DFT results

We ran TASK on r2SCAN geometries on InSb (space group F-43m) doped with 9.0×10²⁰ cm⁻³ Bi occupying 6.25% of the Sb sublattice (periodic array of neutral dopants, at the undoped r2SCAN+rVV10 lattice, no spin-orbit coupling) (remark: not checked against measurements) and found that its electron–dopant coupling strength (RMS matrix element × cell volume, Δk = 0.96 Å⁻¹, 0.72 eV from the CB edge) is 33 eV Å³.
When 2H-MoTe2:W (P63/mmc, [W] = 5.4×10²⁰ cm⁻³, 4.17% of Mo sites) (bulk layered crystal, periodic array of neutral dopants, at the undoped r2SCAN+rVV10 lattice, no spin-orbit coupling) is calculated with r2SCAN on r2SCAN+rVV10 geometries (remark: not checked against measurements), the electron–dopant coupling strength (RMS matrix element × cell volume, Δk = 0.59 Å⁻¹, 0.02 eV from the CB edge) is 4 eV Å³.